Simulation summary

vdW-DF3-opt1 run on Be2SnSiP4 (I-4), +3% biaxial strain in the (001) plane finished: E_strained − E_unstrained = 14.67 meV atom⁻¹, average of the two in-plane principal stresses (tension taken as positive) = 4.197 GPa
HSE06 run on Hf₂S (P6₃/mmc), +2.4% biaxial strain in the (10-10) plane, other dimensions held finished: E_strained − E_unstrained = 23.28 meV atom⁻¹, average of the two in-plane principal stresses (tension taken as positive) = 7.564 GPa
PET-OMat-S (machine-learned potential) run on Y₂ScInN₄ (Cmmm), +2.4% biaxial strain in the (001) plane finished: E_strained − E_unstrained = 16.23 meV atom⁻¹, average of the two in-plane principal stresses (tension taken as positive) = 7.788 GPa
PET-OMat-S (machine-learned potential) run on full-Heusler CrCo₂Al, -1% biaxial strain in the (001) plane finished: E_strained − E_unstrained = 1.657 meV atom⁻¹, average of the two in-plane principal stresses (tension taken as positive) = -2.231 GPa
GFN1-xTB (tight binding) run on Ga₂AlP₂As (P3m1), +3.6% biaxial strain in the (0001) plane, other dimensions held finished: E_strained − E_unstrained = 26.59 meV atom⁻¹, average of the two in-plane principal stresses (tension taken as positive) = 4.874 GPa
LDA run on Cs₃K₂AgSb₂ (R-3m), -4.5% biaxial strain in the (0001) plane, other dimensions held finished: E_strained − E_unstrained = 27.21 meV atom⁻¹, average of the two in-plane principal stresses (tension taken as positive) = -2.848 GPa
SevenNet-0+D3(BJ) (machine-learned potential) run on B₅P₃Sb₂ (R3m), +3% biaxial strain in the (0001) plane finished: E_strained − E_unstrained = 20.26 meV atom⁻¹, average of the two in-plane principal stresses (tension taken as positive) = 7.634 GPa
r2SCAN run on Pb₃SnS₄ (R-3m), +2.4% biaxial strain in the (0001) plane finished: E_strained − E_unstrained = 7.594 meV atom⁻¹, average of the two in-plane principal stresses (tension taken as positive) = 1.906 GPa
SevenNet-0+D3(BJ) (machine-learned potential) run on Ga₂PbBr₆ (R3), -4.5% biaxial strain in the (0001) plane finished: E_strained − E_unstrained = 13.93 meV atom⁻¹, average of the two in-plane principal stresses (tension taken as positive) = -1.718 GPa
LDA run on GeSb₂Te₄ (R3m), +2.25% shear strain between [1-100] and [0001] finished: E_strained − E_unstrained = 0.777 meV atom⁻¹, stress in shear = 0.388 GPa
MS2 run on SnSi₃ (P3m1), -3% uniaxial strain along [0001], other dimensions held finished: E_strained − E_unstrained = 13.06 meV atom⁻¹, longitudinal stress in uniaxial tension (+) or compression (−) = -6.076 GPa
PBEsol run on ScInAl₂N₄ (P2/m), +1% biaxial strain in the (001) plane finished: E_strained − E_unstrained = 3.066 meV atom⁻¹, average of the two in-plane principal stresses (tension taken as positive) = 5.082 GPa
CHGNet 0.3.0 (machine-learned potential) run on chalcopyrite AgInS₂, +4.5% shear strain between [100] and [001] finished: E_strained − E_unstrained = 0.969 meV atom⁻¹, stress in shear = 0.283 GPa
Tersoff (force field) run on cubic GaAs, +4.5% uniaxial strain along [001] finished: E_strained − E_unstrained = 13.92 meV atom⁻¹, longitudinal stress in uniaxial tension (+) or compression (−) = 4.482 GPa
PBEsol run on ScAlN₂ (Pmc2₁), +1.5% uniaxial strain along [010] finished: E_strained − E_unstrained = 0.950 meV atom⁻¹, longitudinal stress in uniaxial tension (+) or compression (−) = 1.713 GPa
rVV10 run on Sn2Ge2SSe3 (Pm), +2% biaxial strain in the (001) plane finished: E_strained − E_unstrained = 4.707 meV atom⁻¹, average of the two in-plane principal stresses (tension taken as positive) = 1.358 GPa
r2SCAN run on Ag₂CdSnS₄ (Pm), +1.5% uniaxial strain along [100] finished: E_strained − E_unstrained = 0.935 meV atom⁻¹, longitudinal stress in uniaxial tension (+) or compression (−) = 0.810 GPa
LDA run on orthorhombic KCN (Pmmn), +2.25% shear strain between [001] and [100] finished: E_strained − E_unstrained = 0.113 meV atom⁻¹, stress in shear = 0.085 GPa
r2SCAN+D3(BJ) run on zinc-blende MgSe (F-43m), +2.4% biaxial strain in the (111) plane finished: E_strained − E_unstrained = 8.425 meV atom⁻¹, average of the two in-plane principal stresses (tension taken as positive) = 2.132 GPa
r2SCAN run on B₄PAs₂Sb (R3m), +1% biaxial strain in the (11-20) plane, other dimensions held finished: E_strained − E_unstrained = 3.142 meV atom⁻¹, average of the two in-plane principal stresses (tension taken as positive) = 3.455 GPa
WC run on Al₂O₃ (R3m), -1.5% biaxial strain in the (0001) plane finished: E_strained − E_unstrained = 7.559 meV atom⁻¹, average of the two in-plane principal stresses (tension taken as positive) = -9.023 GPa
PBEsol run on Cd₂GeSe₄ (I-42m), +0.8% biaxial strain in the (001) plane finished: E_strained − E_unstrained = 0.274 meV atom⁻¹, average of the two in-plane principal stresses (tension taken as positive) = 0.199 GPa
r2SCAN run on c-Zr3N4 (I-43d), +1% biaxial strain in the (110) plane, other dimensions held finished: E_strained − E_unstrained = 2.946 meV atom⁻¹, average of the two in-plane principal stresses (tension taken as positive) = 4.042 GPa
PBEsol run on La₄O₄TeS (Cmmm), -0.8% biaxial strain in the (100) plane finished: E_strained − E_unstrained = 1.232 meV atom⁻¹, average of the two in-plane principal stresses (tension taken as positive) = -1.221 GPa